Computed values

Task: estimate the DFT-HSE06 result for Ti₂ZrN₄ [Pnma, orthorhombic].
Answer: ΔEf -1.54 eV atom⁻¹

Task: estimate the ensemble Monte Carlo (on r2SCAN's valleys corrected by HSE06) result for K₂GeSe₃ [P-1, triclinic] (remark: with couplings borrowed from higher states).
Answer: electron drift velocity reduction from E_peak to 2E_peak 10 %, electron peak velocity v_peak 0.38 10⁷ cm/s, E-field to attain 90% of max. electron velocity 410 kV/cm, electron mobility parallel to the electric field (Monte Carlo) 13 cm²/(V s), mean electron energy ⟨E⟩ (F = 20 kV/cm) 0.045 eV and average electron velocity over the first 50 nm at 20 kV/cm 0.02 10⁷ cm/s

Task: estimate the DFT-HSE06 result for alpha-AlLiO₂ [R-3m, rhombohedral].
Answer: optical dielectric constant 2.90, lowest optical phonon frequency at Γ 247 cm^-1 and top of the phonon spectrum at Γ with the LO–TO correction applied 861 cm^-1

Task: estimate the DFT-r2SCAN result for Ba2LaMn3O7 [Pmmm] (remark: the magnetic order is undecided).
Answer: total magnetic moment per atom 0.00 μB per atom

Task: estimate the r2SCAN+rVV10 result for kesterite SnBeCu₂Se₄.
Answer: density ρ 5.57 g/cm³, ΔE vs. competing phases 19 meV atom⁻¹ and atomisation energy per atom 3.78 eV atom⁻¹

Q: What does r2SCAN+rVV10 give for CuGeON [Pmc2₁, orthorhombic]?
A: The ΔEf is -0.66 eV atom⁻¹.

Task: estimate the r2SCAN+rVV10 result for a (11-20)-oriented AlCdSbTe surface [R3m, rhombohedral].
Answer: IP 5.31 eV

Task: estimate the r2SCAN, from the Fermi surface result for La3Nb8O24 [C2/m].
Answer: mean free-carrier plasma frequency ωpl 1.89 eV

Q: What does DFT-r2SCAN give for Zn₃Cs₂S₄ [Ibam, orthorhombic]?
A: The density ρ is 4.23 g/cm³, the ΔE vs. competing phases is -35 meV atom⁻¹ and the atomisation energy per atom is 3.13 eV atom⁻¹.
Experiment gives it a density of 4.22 g/cm³ (Cs2Mn3S4 type, directly measured density).

Task: estimate the DFT-r2SCAN result for a (401)-oriented Bi₂BaO₄ surface [C2/m, monoclinic].
Answer: specific surface energy 0.15 J m-2

Task: estimate the perturbation theory (r2SCAN) result for InNaCl₃ [R3, rhombohedral].
Answer: high-frequency dielectric constant used as input to AMSET 3.2

Task: estimate the DFT-r2SCAN result for the (001) surface of Sr3Nb5O15 [P4/mbm].
Answer: specific surface energy 1.13 J m-2

Q: What does DFT-r2SCAN give for the (10-11) surface of LiSc3Rh4 [R-3m]?
A: The WF is 3.55 eV.

Task: estimate the DFT-r2SCAN result for BeCaO₂ [I-42d, tetragonal].
Answer: ΔEf -2.91 eV atom⁻¹

Q: What does DFT-HSE06 give for TiGa₄O₈ [C2/m, monoclinic]?
A: The mean atomic volume is 11.2 Å^3/atom.

Q: What does derived from AMSET without the carriers' screening of phonons (r2SCAN's bands fitted to HSE06's, with spin-orbit coupling), and from the phonons' Boltzmann equation (r2SCAN+rVV10) give for RbAs [P2₁2₁2₁, orthorhombic]?
A: The peak n-type ZT at 600 K with the lattice thermal conductivity scaled from 300 K is 0.445.

Q: What does r2SCAN+rVV10 give for inverse spinel In₂MgO₄ [Imma, orthorhombic]?
A: The G-modulus is 58 GPa and the Young's modulus of elasticity is 154 GPa.

Q: What does r2SCAN with independent particles and HSE06's gap, at long wavelengths give for ordered In₀.₇₅Al₁.₂₅O₃ [Ia-3d, cubic]?
A: The long-wavelength birefringence in the independent-particle approximation is 0.000 and the static refractive index in the independent-particle approximation is 1.84.

Task: estimate the a photodiode's simulation (drift-diffusion, with HSE06's gap and AMSET on r2SCAN's bands) result for BaCaTe4 [P4/nbm].
Answer: bandwidth (BW) as a photodiode 1.85 GHz, bandwidth-efficiency product (BEP) 1.85 GHz, saturation photocurrent per unit area 82.9 A/cm² and quantum efficiency at a wavelength of 248 nm 100 %

Q: What does DFT-r2SCAN give for AuAsO₄ [C2/c, monoclinic]?
A: The calculated E_gap is 2.33 eV.

Task: estimate the DD-r2SCANH result for MgS [F-43m, cubic].
Answer: calculated E_gap 5.72 eV

Q: What does DFT-HSE06 give for Ti₈O₁₃ [R-3, rhombohedral]?
A: The calculated Eg^dir is 1.68 eV, the density ρ is 3.93 g/cm³ and the ΔE vs. competing phases is 38 meV atom⁻¹.

Task: estimate the r2SCAN+rVV10 result for TaCu₃Te₂S₂ [Cmm2, orthorhombic].
Answer: calculated E_gap 1.34 eV

Task: estimate the r2SCAN, for the best-conducting or the mean polarisation result for TaNiAs [Pnma] (remark: above a zero of ε1 at 0.22 eV that is too damped to count).
Answer: first plasmon energy Ep (best-conducting or mean polarisation) 22.20 eV

Q: What does DFT-HSE06 give for Mo₂ZrO₈ [C2/c, monoclinic]?
A: The calculated E_gap is 4.35 eV.

Q: What does DFT-r2SCAN give for Mn₅Na₄O₁₂ [C2/c, monoclinic]?
A: The bulk modulus B is 124 GPa.

Task: estimate the DFT-r2SCAN result for Y₄AsTe₃ [Cmmm, orthorhombic].
Answer: total magnetic moment per atom 0.00 μB per atom

Task: estimate the DFT-HSE06 result for Au₃La₃Sb₄ [I-43d, cubic].
Answer: ΔEf -1.10 eV atom⁻¹

Task: estimate the DFT-r2SCAN result for Ti₈C₃N₄ [C2/m, monoclinic].
Answer: ΔE vs. competing phases 14 meV atom⁻¹, atomisation energy per atom 6.81 eV atom⁻¹ and DOS(EF) 0.27 per eV per atom

Q: What does DFT-r2SCAN give for InCu₂Y₂ [P4/mbm, tetragonal]?
A: The G-modulus is 33 GPa and the Young's modulus of elasticity is 87 GPa.

Task: estimate the r2SCAN+rVV10 result for a (01-18)-oriented As₂SeS₂ surface [R-3m, rhombohedral] (remark: perhaps lowered by a distortion).
Answer: specific surface energy 0.22 J m-2

Task: estimate the r2SCAN+rVV10 result for a (001)-oriented Zn₂Ba₃As₄ surface [C2/m, monoclinic].
Answer: WF 3.10 eV